DFT results

harmonic transition-state theory on optB88-vdW//rev-vdW-DF2 run on CHCO* dissociation into CH* and CO* on Ru(10-15) (remark: the same calculation in rev-vdW-DF2 missed its lab check on barriers) finished: log₁₀ of the forward rate constant k_f (s⁻¹) at 200 °C = 7.6, log₁₀ of the forward rate constant k_f (s⁻¹) at 300 °C = 8.7, log₁₀ of the forward rate constant k_f (s⁻¹) at 400 °C = 9.5, log10 of the site-normalized backward rate constant in s⁻¹ at unit coverages, 300 °C = 2.0
harmonic transition-state theory on RPBE//rev-vdW-DF2 run on reaction Al(N(CH3)2)3* + Ti(N(CH3)2)2Cl2* → Al(N(CH3)2)3Cl* + Ti(N(CH3)2)2Cl* on Al-terminated γ-TiAl(110) finished: log₁₀(k_1/s⁻¹), forward step, per site with θ = 1 for each adsorbed reactant, T = 200 °C = -4.6, log₁₀(k_1/s⁻¹), forward step, per site with θ = 1 for each adsorbed reactant, T = 300 °C = -1.5, log₁₀(k_1/s⁻¹), forward step, per site with θ = 1 for each adsorbed reactant, T = 400 °C = 0.7, log10 of the site-normalized backward rate constant in s⁻¹ at unit coverages, 300 °C = -1.5
harmonic transition-state theory on rev-vdW-DF2 run on the reaction MoH2(cyclo[CCHCHCHCH])(Cp)* → MoH2(Cp)* + cyclo[CCHCHCHCH]* on Mo(111) (remark: this method missed its lab check on barriers) finished: log₁₀ of the forward rate constant k_f (s⁻¹) at 200 °C = 7.3, log₁₀ of the forward rate constant k_f (s⁻¹) at 300 °C = 8.3, log₁₀ of the forward rate constant k_f (s⁻¹) at 400 °C = 9.0, log10 of the site-normalized backward rate constant in s⁻¹ at unit coverages, 300 °C = 6.0
harmonic transition-state theory on optB88-vdW//rev-vdW-DF2 run on dissociation of adsorbed Rh(CH2CHCH2) into adsorbed Rh(CH2CHCH) and H on Rh(111) (remark: the same calculation in rev-vdW-DF2 missed its lab check on barriers) finished: log₁₀ of the forward rate constant k_f (s⁻¹) at 200 °C = 6.2, log₁₀ of the forward rate constant k_f (s⁻¹) at 300 °C = 7.2, log₁₀ of the forward rate constant k_f (s⁻¹) at 400 °C = 7.9, log10 of the site-normalized backward rate constant in s⁻¹ at unit coverages, 300 °C = 6.2
harmonic transition-state theory on optB88-vdW//rev-vdW-DF2 run on loss of one Cl atom from adsorbed SiClI2 to the surface, forming SiI2* and Cl*, on Si-terminated TiSi2 (C54) (111) (remark: the same calculation in rev-vdW-DF2 missed its lab check on barriers) finished: log₁₀ of the forward rate constant k_f (s⁻¹) at 200 °C = 10.2, log₁₀ of the forward rate constant k_f (s⁻¹) at 300 °C = 10.6, log₁₀ of the forward rate constant k_f (s⁻¹) at 400 °C = 10.9, log10 of the site-normalized backward rate constant in s⁻¹ at unit coverages, 300 °C = 11.3
harmonic transition-state theory on RPBE//rev-vdW-DF2 run on cyclo[C(CCH2)CCCHCH]* → CH2CC(C)CHCHC* on the Ni/Si-terminated (111) surface of NiSi (remark: the surface itself rearranges; the barrier may be too low, as DFT didn't follow the whole path; a much lower path may exist) finished: log₁₀ of the forward rate constant k_f (s⁻¹) at 200 °C = -10.3, log₁₀ of the forward rate constant k_f (s⁻¹) at 300 °C = -6.3, log₁₀ of the forward rate constant k_f (s⁻¹) at 400 °C = -3.5, log₁₀ of the backward rate constant k_b (s⁻¹) at 300 °C = 4.1
harmonic transition-state theory on rev-vdW-DF2 run on SiH3SiH2* → SiH3* + SiH2* on Ru/Si-terminated RuSi(110) with the CsCl structure (remark: this method missed its lab check on barriers; a bond is so stretched that an adsorbate may be little more than its pieces) finished: log₁₀ of the forward rate constant k_f (s⁻¹) at 200 °C = 4.3, log₁₀ of the forward rate constant k_f (s⁻¹) at 300 °C = 5.9, log₁₀ of the forward rate constant k_f (s⁻¹) at 400 °C = 7.1
harmonic transition-state theory on optB88-vdW//rev-vdW-DF2 run on splitting of adsorbed MoO2Cl into adsorbed MoO2 and one chlorine adatom on the silicon-terminated (10-11) plane of hexagonal MoSi2 (remark: the same calculation in rev-vdW-DF2 missed its lab check on barriers) finished: log₁₀ of the forward rate constant k_f (s⁻¹) at 200 °C = 5.8, log₁₀ of the forward rate constant k_f (s⁻¹) at 300 °C = 6.9, log₁₀ of the forward rate constant k_f (s⁻¹) at 400 °C = 7.7, log10 of the site-normalized backward rate constant in s⁻¹ at unit coverages, 300 °C = 6.4
harmonic transition-state theory on RPBE//rev-vdW-DF2 run on surface reaction Al(N(CH3)2)2(ads) + CoCl2(ads) → Al(N(CH3)2)2Cl(ads) + CoCl(ads) on Al/Co-terminated CoAl(110) (remark: a lower minimum lies just before the saddle) finished: log₁₀(k_1/s⁻¹), forward step, per site with θ = 1 for each adsorbed reactant, T = 200 °C = 8.6, log₁₀(k_1/s⁻¹), forward step, per site with θ = 1 for each adsorbed reactant, T = 300 °C = 9.4, log₁₀(k_1/s⁻¹), forward step, per site with θ = 1 for each adsorbed reactant, T = 400 °C = 9.9
harmonic transition-state theory on optB88-vdW//rev-vdW-DF2 run on elementary step cyclo[CH(SiCl3)CHCHCHCH]* → cyclo[CH(SiCl2)CHCHCHCH]* + Cl* on the Co/Si-terminated CoSi2(110) surface (remark: the same calculation in rev-vdW-DF2 missed its lab check on barriers) finished: log₁₀ of the forward rate constant k_f (s⁻¹) at 200 °C = 2.5, log₁₀ of the forward rate constant k_f (s⁻¹) at 300 °C = 4.1, log₁₀ of the forward rate constant k_f (s⁻¹) at 400 °C = 5.3, log10 of the site-normalized backward rate constant in s⁻¹ at unit coverages, 300 °C = -1.9, base-10 logarithm of the reactive sticking coefficient at 300 °C = -2.2
harmonic transition-state theory on r2SCAN+rVV10//rev-vdW-DF2 run on dissociation of adsorbed SiCl2I2 into adsorbed SiClI2 and an adsorbed Cl atom on Si-terminated PtSi(011) (axes b < a < c) (remark: the same calculation in rev-vdW-DF2 missed its lab check on barriers; a pose with a barely broken bond is lower; further bonds break past the saddle) finished: log₁₀ of the forward rate constant k_f (s⁻¹) at 200 °C = 9.3, log₁₀ of the forward rate constant k_f (s⁻¹) at 300 °C = 10.0, log₁₀ of the forward rate constant k_f (s⁻¹) at 400 °C = 10.4
harmonic transition-state theory on optB88-vdW//rev-vdW-DF2 run on reaction Ta(CH3NCH2)(N(CH3)2)4* → Ta(N(CH3)2)4* + CH3NCH2* on Al-terminated Al3Ta(110) (remark: the same calculation in rev-vdW-DF2 missed its lab check on barriers) finished: log₁₀ of the forward rate constant k_f (s⁻¹) at 200 °C = 3.6, log₁₀ of the forward rate constant k_f (s⁻¹) at 300 °C = 5.5, log₁₀ of the forward rate constant k_f (s⁻¹) at 400 °C = 6.8, log10 of the site-normalized backward rate constant in s⁻¹ at unit coverages, 300 °C = 0.9
harmonic transition-state theory on RPBE//rev-vdW-DF2 run on the reaction Ir(MeCp)(chd)* + O* → Ir(cyclo[CH2CHCHCHCHCH])(MeCp)* + OH* on Ir(111) precovered with 5.0 O per nm², 1.61 nm² cell, chd: 1,3-cyclohexadiene (remark: may be too fast, as any rise to the separated fragments isn't counted) finished: log₁₀(k_1/s⁻¹), forward step, per site with θ = 1 for each adsorbed reactant, T = 200 °C = 6.0, log₁₀(k_1/s⁻¹), forward step, per site with θ = 1 for each adsorbed reactant, T = 300 °C = 7.3, log₁₀(k_1/s⁻¹), forward step, per site with θ = 1 for each adsorbed reactant, T = 400 °C = 8.3
harmonic transition-state theory on optB88-vdW//rev-vdW-DF2 run on elementary step CH2CCHCCH2* + * → CH2CCHCCH* + H* on θ-CuAl2(001) with Al termination (remark: the same calculation in rev-vdW-DF2 missed its lab check on barriers) finished: log₁₀ of the forward rate constant k_f (s⁻¹) at 200 °C = 2.9, log₁₀ of the forward rate constant k_f (s⁻¹) at 300 °C = 4.7, log₁₀ of the forward rate constant k_f (s⁻¹) at 400 °C = 6.0, log10 of the site-normalized backward rate constant in s⁻¹ at unit coverages, 300 °C = 9.2
harmonic transition-state theory on rev-vdW-DF2 run on the reaction Mo(C6H6)* → Mo(cyclo[CCHCHCHCHCH])* + H* on Si-terminated Mo3Si(110) (remark: this method missed its lab check on barriers) finished: log₁₀ of the forward rate constant k_f (s⁻¹) at 200 °C = -3.7, log₁₀ of the forward rate constant k_f (s⁻¹) at 300 °C = -0.9, log₁₀ of the forward rate constant k_f (s⁻¹) at 400 °C = 1.1, log10 of the site-normalized backward rate constant in s⁻¹ at unit coverages, 300 °C = 4.0
harmonic transition-state theory on rev-vdW-DF2 run on reaction Ti(CH3CH(CH3)O)3(CH3C(CH3)O)* → Ti(CH3CH(CH3)O)3* + CH3C(CH3)O* on Al-terminated Al3Ti(110) (remark: this method missed its lab check on barriers) finished: log₁₀ of the forward rate constant k_f (s⁻¹) at 200 °C = 2.6, log₁₀ of the forward rate constant k_f (s⁻¹) at 300 °C = 4.5, log₁₀ of the forward rate constant k_f (s⁻¹) at 400 °C = 5.8, log10 of the site-normalized backward rate constant in s⁻¹ at unit coverages, 300 °C = 7.1